Simulation summary

At the ωB97M-V/SMD//B3LYP-D4 level, the cleavage of the Si–Si bond in the Si cluster model Si(SiH3)F2-SiH3 by aqueous OH⁻ (2 additional explicit water molecules, 1 M etchant, associative mechanism) (remark: this method missed its lab check; no saddle was found, so a constrained structure stands in for it; in ωB97M-V/SMD it lies below a neighboring minimum, so is no barrier from that side) shows an activation free energy from the separated reactants to the first transition state (Si–O bond formation) at 25 °C of 34.2 kJ mol⁻¹.
At the PBE0-D3(BJ)/SMD//B3LYP-D4 level, cleavage of B-O in BF2-OSi(OH)3 (cluster model for borosilicate glass) by HF alongside H3PO4, in water (3 extra explicit H2O, [preassociated etchant] = 1 M, associative mechanism) (remark: this method missed its lab check; in ωB97M-V/SMD it lies below a neighboring minimum, so is no barrier from that side) shows a ΔG(separated reactants → TS1) for B-F formation with 2 H transfers at 25 °C of 15.0 kJ mol⁻¹ and a ΔG(separated reactants → TS2) at 25 °C (H transfer) of -31.2 kJ mol⁻¹.
According to DLPNO-CCSD(T)/CBS//B3LYP-D4 plus ωB97M-V/SMD solvation, hydrolytic cleavage of the Ge–O bond in a Ge(OH)3-OSiH3 cluster representing the oxide of SiGe in water (A-type (associative) path, +1 explicit H2O, neat water) (remark: this method missed its lab check; in ωB97M-V/SMD it lies below a neighboring minimum, so is no barrier from that side) has an activation free energy from the separated reactants to the first transition state (Ge–O bond formation) at 25 °C of 36.2 kJ mol⁻¹.
According to ωB97M-V/SMD//B3LYP-D4, the cleavage of the Ge–Si bond by aqueous HF2⁻ in the Ge(SiH3)(OH)F-SiH3 cluster model of SiGe (3 additional explicit water molecules, 1 M etchant, associative mechanism) (remark: this method missed its lab check; no saddle was found, so a constrained structure stands in for it) has a ΔG(separated reactants → TS1) for Ge-F formation with 2 H transfers at 25 °C of 38.5 kJ mol⁻¹.
According to DLPNO-CCSD(T)/CBS//B3LYP-D4 plus ωB97M-V/SMD solvation, the wet chemical oxidation of the Si-Si bond in silicon (cluster model SiH2F-SiH3) by aqueous ClO⁻ (3 extra explicit H2O, [etchant] = 1 M, multistep oxidation pathway) (remark: this method missed its lab check; no saddle was found, so a constrained structure stands in for it) has an activation free energy from the separated reactants to the first transition state (Si–O bond formation) at 25 °C of 44.6 kJ mol⁻¹.
At the LC-ωPBE-D3(BJ)/SMD//B3LYP-D4 level, the aqueous cleavage of the Si-Si bond of SiF3-SiH2CH3 (a cluster model of carbon-doped silicon) by F⁻ (3 additional explicit water molecules, 1 M etchant, associative mechanism) (remark: this method missed its lab check; no saddle was found, so a constrained structure stands in for it) shows an activation free energy from the separated reactants to the first transition state (Si–F bond formation) at 25 °C of 34.4 kJ mol⁻¹.
According to DLPNO-CCSD(T)/CBS//B3LYP-D4 plus ωB97M-V/SMD solvation, H3O⁺-driven hydrolytic Si–C bond breaking in aqueous solution for SiF3–C2H5, a cluster model of an unexposed or plasma-treated low-k film (3 additional explicit water molecules, 1 M etchant, associative mechanism) (remark: this method missed its lab check; in ωB97M-V/SMD it lies below a neighboring minimum, so is no barrier from that side; probably too high, as the hydronium must stay beside the bond) has an activation free energy from the separated reactants to the first transition state (Si–O bond formation) at 25 °C of 74.0 kJ mol⁻¹.
At the ωB97M-V/SMD//B3LYP-D4 level, the reaction Ga(OH)2(H2O)-AsH2 + CH3COOH (aq, Ga-As cleavage, GaAs cluster model) (3 extra explicit H2O, [etchant] = 1 M, incoming ligand coordinates to the metal first) (remark: this method missed its lab check; in ωB97M-V/SMD it lies below a neighboring minimum, so is no barrier from that side; includes the metal's uptake of water; the metal may hold too few waters) shows a Gibbs free energy difference ΔG at 25 °C of transition state 1 (Ga-O formation accompanied by H transfer) with respect to the sum of the isolated reactants of -8.1 kJ mol⁻¹.
At the PBE0-D3(BJ)/SMD//B3LYP-D4 level, aq. HO2⁻ oxidation of Ge(SiH3)(OH)F-SiH3 (Ge-Si bond, cluster model for SiGe) (3 extra explicit H2O, [etchant] = 1 M, multistep oxidation pathway) (remark: this method missed its lab check; no saddle was found, so a constrained structure stands in for it) shows an activation free energy from the separated reactants to the first transition state (Si–O bond formation) at 25 °C of 19.0 kJ mol⁻¹ and a Gibbs energy at 25 °C of the second transition state, where the germanium–silicon bond breaks, referenced to infinitely separated reactants of 5.0 kJ mol⁻¹.
According to PBE0-D3(BJ)/SMD//B3LYP-D4, the aqueous cleavage of the Si-O bond of Si(CH3)(OH)2-OSiH3 (a cluster model of a low-k organosilicate) by water (helped by F⁻) (3 additional explicit water molecules, 1 M etchant, associative mechanism) (remark: this method missed its lab check; no saddle was found, so a constrained structure stands in for it; in ωB97M-V/SMD it lies below a neighboring minimum, so is no barrier from that side) has a Gibbs free energy difference ΔG at 25 °C of transition state 1 (Si-O formation accompanied by H transfer) with respect to the sum of the isolated reactants of 79.1 kJ mol⁻¹.
According to r²SCAN-D4/SMD//B3LYP-D4, water attack on a SiF3-CH2Si(OH)3 cluster representing SiC or SiCO with Si–C bond rupture in aqueous medium (neat H₂O, associative path, 3 added explicit H₂O) (remark: this method missed its lab check; no saddle was found, so a constrained structure stands in for it) has an activation free energy from the separated reactants to the first transition state (Si–O bond formation) at 25 °C of 17.7 kJ mol⁻¹.
At the ωB97M-V/SMD//B3LYP-D4 level, the aqueous oxidation of the Ge-Ge bond of Ge(OGeH3)2(GeH3)-GeH3 (a cluster model of germanium under its native oxide) by H2O2 (3 extra explicit H2O, [etchant] = 1 M, multistep oxidation pathway) (remark: this method missed its lab check; in ωB97M-V/SMD it lies below a neighboring minimum, so is no barrier from that side) shows a ΔG(separated reactants → TS1) for Ge-O formation with 2 H transfers at 25 °C of 86.5 kJ mol⁻¹.
At the ωB97M-V/SMD//B3LYP-D4 level, the aqueous Ti(OH)3-OTi(OH)3 + Cl⁻ reaction (Ti–O cleavage, TiO2 cluster model) (3 extra explicit H2O, [etchant] = 1 M, incoming ligand coordinates to the metal first) (remark: this method missed its lab check; includes the metal's uptake of water; the metal may hold too few waters; forms with a further bridge, which can be much lower, were left out) shows an activation free energy from the separated reactants to the first transition state (Ti–Cl bond formation) at 25 °C of 48.1 kJ mol⁻¹, an intermediate free energy referenced to the free reactants (bond not yet broken, entering group other than water bonded to the metal, 25 °C) of 24.0 kJ mol⁻¹, a Gibbs energy at 25 °C of the second transition state, where the titanium–oxygen bond breaks, referenced to infinitely separated reactants of 43.0 kJ mol⁻¹ and a Gibbs free energy of the product complex relative to the separated reactants at 25 °C of 39.2 kJ mol⁻¹.
According to LC-ωPBE-D3(BJ)/SMD//B3LYP-D4, the aqueous cleavage of the Si-O bond of Si(OSiH3)(OH)2-OH (a cluster model of SiO2) by water (helped by H3PO4) (3 further explicit waters, etchant at 1 mol/L, associative path) (remark: this method missed its lab check; in ωB97M-V/SMD it lies below a neighboring minimum, so is no barrier from that side) has a Gibbs free energy difference ΔG at 25 °C of transition state 1 (Si-O formation accompanied by H transfer) with respect to the sum of the isolated reactants of 65.9 kJ mol⁻¹ and a G(TS2) − ΣG(isolated reactants) for Si–O bond breaking with 2 H transfers at 25 °C of 74.3 kJ mol⁻¹.
At the r²SCAN-D4/SMD//B3LYP-D4 level, aqueous-phase Si–Cl bond cleavage by H2O in a Si(SiH3)3–Cl cluster representing silicon after halogen etching (neat H₂O, associative path, 2 added explicit H₂O) (remark: this method missed its lab check; no saddle was found, so a constrained structure stands in for it) shows an activation free energy from the separated reactants to the first transition state (Si–O bond formation) at 25 °C of 25.6 kJ mol⁻¹.
At the r²SCAN-D4/SMD//B3LYP-D4 level, the aqueous hydrolysis of the Si–N bond in the silicon nitride cluster model Si(NH2)3–N(SiH3)2, assisted by acetic acid (3 additional explicit water molecules, 1 M etchant, associative mechanism) (remark: this method missed its lab check; no saddle was found, so a constrained structure stands in for it) shows an activation free energy from the separated reactants to the first transition state (Si–O bond formation) at 25 °C of 17.4 kJ mol⁻¹.
According to ωB97M-V/SMD//B3LYP-D4, the aqueous oxidation of the Si-As bond of SiF3-AsH2 (a cluster model of arsenic-doped silicon) by HO2⁻ (3 extra explicit H2O, [etchant] = 1 M, multistep oxidation pathway) (remark: this method missed its lab check; no saddle was found, so a constrained structure stands in for it; in ωB97M-V/SMD it lies below a neighboring minimum, so is no barrier from that side) has an activation free energy from the separated reactants to the first transition state (Si–O bond formation) at 25 °C of 22.0 kJ mol⁻¹.
According to ωB97M-V/SMD//B3LYP-D4, germanium-silicon bond oxidation by an aqueous etchant of H2O2 plus HCl in the Ge(OH)3-SiH3 cluster used to model SiGe (multi-step oxidation pathway, 3 extra explicit waters, 1 mol L⁻¹ pre-associated etchant) (remark: this method missed its lab check; no saddle was found, so a constrained structure stands in for it) has a Gibbs energy of the first transition state relative to the separated reactants (Si-O forms, Ge-Si breaks and H transfer, 25 °C) of 25.2 kJ/mol and a free energy at 25 °C of the third activated complex (cleavage of the Si-O bond) with the separated reactants taken as zero of -6.6 kJ mol⁻¹.
According to ωB97M-V/C-PCM//B3LYP-D4, the cleavage of the W–O bond by H3PO4 in water for the WO2(OH)-OWO2OH cluster model of WO3 (4 extra explicit H2O, [etchant] = 1 M, incoming ligand coordinates to the metal first) (remark: this method missed its lab check; the vibrations don't confirm a saddle; includes the metal's uptake of water; the metal may hold too few waters; forms with a further bridge, which can be much lower, were left out) has an activation free energy from the separated reactants to the first transition state (W–O bond formation) at 25 °C of -52.2 kJ mol⁻¹.
According to ωB97M-V/C-PCM//B3LYP-D4, Hf–O bond cleavage by H3PO4 in the hafnium silicate cluster model Hf(OH)3-OSi(OH)3 in aqueous solution (3 extra explicit H2O, [etchant] = 1 M, incoming ligand coordinates to the metal first) (remark: this method missed its lab check; includes the metal's uptake of water; the metal may hold too few waters; forms with a further bridge, which can be much lower, were left out) has an activation free energy from the separated reactants to the first transition state (Hf–O bond formation) at 25 °C of -29.9 kJ mol⁻¹.
At the PBE0-D3(BJ)/SMD//B3LYP-D4 level, the NH3-assisted H2O2 oxidation of the Si-Si bond of the Si model cluster SiH(SiH3)F-SiH3 in aqueous solution (multi-step oxidation pathway, 3 extra explicit waters, 1 mol L⁻¹ pre-associated etchant) (remark: this method missed its lab check; no saddle was found, so a constrained structure stands in for it) shows a Gibbs free energy difference ΔG at 25 °C of transition state 1 (Si-O formation accompanied by H transfer) with respect to the sum of the isolated reactants of 36.9 kJ mol⁻¹.